Computed values

crystal & symmetry & functional & remark & highest zone-center phonon [cm-1] \\
\hline
CdBiO$_{2}$Cl & P2$_{1}$/m & r2SCAN+rVV10 & without LO-TO splitting & 571 \\